Simulation summary

Q: What does RPBE//rev-vdW-DF2 give for the reaction CCH2OH* → CCHOH* + H* on Ir(111) (remark: not checked against measurements)?
A: The reaction energy with each species adsorbed separately is -0.08 eV.

Q: What does r²SCAN+rVV10//rev-vdW-DF2 give for the CH2C(O)CHC(CH)O* + O* → CH2C(O)CHC(C)O* + OH* step on the (321) surface of Mo (remark: not checked against measurements)?
A: The reaction energy with each species adsorbed separately is 0.16 eV.

Q: What does optB88-vdW//r²SCAN+rVV10 give for the reaction O-H* + MoCl5 → O-MoCl4* + HCl at a full inhibitor layer of 3-hexyne (bound by hexyne + H* → C6H11*; 2.5 per nm²), less one molecule per cell, on a-HfO2 with a surface OH coverage of 6.7 per nm² (A = 1.19 nm² per cell) (remark: not checked against measurements; one patch of a glass that a learned potential made)?
A: The reaction energy from the separated reactants to the separated products is -1.38 eV.

Q: What does PBE0-D3(BJ) on r²SCAN+rVV10 geometries give for the reaction Si-O + H2O → Si-OH + H-O of one molecule with one Si-O bond in Hf2Si2O5N2 (amorphous) (for one representative 1.59 Å Si–O bond, attacked Si coordinated by 3 O and 1 N, leaving O by 2 Si, Si–O–Si angle 171°) (remark: the same calculation in r2SCAN+rVV10 missed its lab check on reaction energies; a learned potential made the glass; other bonds change too; the search is unsure in glasses with a metal; the attacked bond doesn't fully break)?
A: The reaction energy ΔE referenced to the isolated molecule and the bare glass, negative if favorable is 0.88 eV.

Task: estimate the optB88-vdW//rev-vdW-DF2 result for scission of chemisorbed SiCl2I into adsorbed SiCl2 and adsorbed I on CsCl-type RuSi(110) with Ru/Si termination (remark: not checked against measurements).
Answer: reaction energy with each species adsorbed separately -0.10 eV

Q: What does rev-vdW-DF2 give for Ni(CH2CHCH2)* → Ni* + CH2CHCH2* on the Ni/Si-terminated NiSi(111) surface (remark: this method puts whole depositions too far uphill)?
A: The reaction energy with each species adsorbed separately is -0.61 eV.

Q: What does RPBE//rev-vdW-DF2 give for the reaction cyclo[C(CH2CH3)CH2CHCHCHCH]* → PhEt* + H* on Ru(10-11) (PhEt: ethylbenzene) (remark: not checked against measurements)?
A: The reaction energy with each species adsorbed separately is -0.68 eV.

Q: What does rev-vdW-DF2//r²SCAN+rVV10 give for the reaction AsH3 → AsH2* + H* (opening one of the surface's Si-Ge bonds) on Si0.5Ge0.5(100)-(2×1), with one H on each dimer atom (1.22 nm² cell) (remark: not checked against measurements; one random arrangement of the alloy)?
A: The energy change of reaction from isolated reactants to adsorbed products is -0.41 eV.

Task: estimate the optB88-vdW//rev-vdW-DF2 result for the reaction Ti(N(CH3)2)* → Ti(CH3NCH2)* + H* on Si-terminated TiSi(210) (axes b < c < a) (remark: this method puts whole depositions too far uphill).
Answer: reaction energy with each species adsorbed separately 0.29 eV

Task: estimate the rev-vdW-DF2//r²SCAN+rVV10 result for the reaction [C6H13S]* + HfCl4 → Cl* + [C6H13S]HfCl3 at a full inhibitor layer of hexanethiol (bound by HexSH → C6H13S* + ½ H2; 6.1 per nm²), less one molecule per cell, on pristine Cu(111) (A = 1.48 nm² per cell) (remark: not checked against measurements).
Answer: reaction energy from the separated reactants to the separated products 1.12 eV

Q: What does ωB97M-V//r²SCAN+rVV10 give for the reaction [C5H13O2Si]* + Ru(chd)(CO)3 → [C5H13O2Si]Ru(chd)(CO)2* + CO (Ru(chd)(CO)3 = tricarbonyl(1,3-cyclohexadiene)ruthenium) at a full inhibitor layer of trimethoxy(propyl)silane (bound by Si(nPr)(OMe)3 + H* → SiC5H13O2* + CH4O; 2.8 per nm²), less one molecule per cell, on a-SiO2 with a surface OH coverage of 4.1 per nm² (A = 1.45 nm² per cell) (remark: not checked against measurements; one patch of a glass that a learned potential made; the separated products may be too high; the slab has a lower form)?
A: The reaction energy from the separated reactants to the separated products is 0.65 eV.

Task: estimate the r²SCAN+rVV10//rev-vdW-DF2 result for the reaction of adsorbed NH3 with adsorbed O to give adsorbed NH2 and adsorbed OH on Rh(111) pre-covered with 9.9 O atoms per nm² (in-plane cell area 1.01 nm²) (remark: not checked against measurements; the layer rearranges into a higher form than its reference, and a lower one may exist; the search may have missed a lower arrangement of the layer; the slab's lower magnetic state isn't used).
Answer: reaction energy with each species adsorbed separately 0.54 eV

Task: estimate the rev-vdW-DF2 result for the elementary step *WOCl4 + *BH2 → *WOCl3 + *BH2Cl on the W(110) surface (remark: this method puts whole depositions too far uphill).
Answer: reaction energy with each species adsorbed separately -0.40 eV

Q: What does RPBE//rev-vdW-DF2 give for the reaction CH3C(CH3)OH* → CH3C(CH3)O* + H* on Co(0001) (remark: not checked against measurements)?
A: The reaction energy with each species adsorbed separately is -0.70 eV.

Q: What does r²SCAN+rVV10//rev-vdW-DF2 give for the reaction cyclo[C(CHCH3)CHCHCHCH]* → cyclo[C(CHCH3)CCHCHCH]* + H* on Si-terminated NiSi2(111) (remark: not checked against measurements)?
A: The reaction energy with each species adsorbed separately is 0.42 eV.

Task: estimate the r²SCAN+rVV10//rev-vdW-DF2 result for the reaction CH3N(CH2)CH2CH2N(CH3)CH3* → CH3N(CH3)CH2CH2NCH3* + CH2* on Si-terminated CoSi2(111) (remark: not checked against measurements).
Answer: reaction energy with each species adsorbed separately -0.71 eV

Q: What does optB88-vdW//rev-vdW-DF2 give for the dissociation of Ru(CH3CH(CH2)CH3)F4* into Ru(CH3C(CH2)CH3)F4* and H* on Al-terminated RuAl(100) (remark: this method puts whole depositions too far uphill)?
A: The reaction energy with each species adsorbed separately is -0.34 eV.

Task: estimate the RPBE//r²SCAN+rVV10 result for the reaction Ru(PhEt)(Et-chd) → C16H21Ru* + H* (by C-H scission; Ru(PhEt)(Et-chd) = (1-ethyl-1,4-cyclohexadiene)(ethylbenzene)ruthenium) on pristine Pt(111) (A = 1.07 nm² per cell) (remark: not checked against measurements; its electronic state is in doubt).
Answer: annealed-surface reaction energy, separated reactants to adsorbed products 0.81 eV

Task: estimate the r²SCAN+rVV10//rev-vdW-DF2 result for the reaction Al(Me-amd)Cl* → Al(Me-amd)* + Cl* on Al/Rh-terminated RhAl(110) (Me-amd: N,N'-dimethylacetamidinate) (remark: this method puts whole depositions too far uphill).
Answer: reaction energy with each species adsorbed separately -0.03 eV

Q: What does r²SCAN+rVV10//rev-vdW-DF2 give for the elementary step Al(CH3)2Cl* + CuCl* → Al(CH3)2Cl2* + Cu* on Al-terminated θ-CuAl2(001) (remark: this method puts whole depositions too far uphill; the surface itself rearranges)?
A: The reaction energy with each species adsorbed separately is -0.11 eV.

Task: estimate the rev-vdW-DF2//r²SCAN+rVV10 result for the reaction MoO2Cl2 → MoO2Cl* + Cl* at a full inhibitor layer of HCOOH (bound by HCOOH → CHO2* + ½ H2; 5.6 per nm²) on clean TiN (100) facet (A = 1.78 nm² per cell) (remark: not checked against measurements; other bonds change too; the inhibitors move aside, over an unknown barrier).
Answer: energy change of reaction from isolated reactants to adsorbed products 0.14 eV

Q: What does r²SCAN+rVV10 give for the reaction H* + H* → H2(g) (recombinative desorption) at two bonded surface atoms (Ga-H and N-H) on otherwise clean GaN(10-10) (1.32 nm² cell) (remark: not checked against measurements)?
A: The reaction energy with products at infinite separation is 1.94 eV, the E_rxn, adsorbed final state, no desorption is 1.77 eV and the desorption energy of the volatile product is 0.17 eV.

Q: What does r²SCAN+rVV10//rev-vdW-DF2 give for the reaction Sc(N(CH3)2)* → Sc* + N(CH3)2* on Al/Sc-terminated Al3Sc(111) (remark: this method puts whole depositions too far uphill)?
A: The reaction energy with each species adsorbed separately is 1.03 eV.

Task: estimate the optB88-vdW//rev-vdW-DF2 result for the reaction SiH2CH2CHCH2* → SiHCH2CHCH2* + H* on Ni-terminated δ-Ni2Si(100) (axes b < a < c) (remark: not checked against measurements).
Answer: reaction energy with each species adsorbed separately 0.43 eV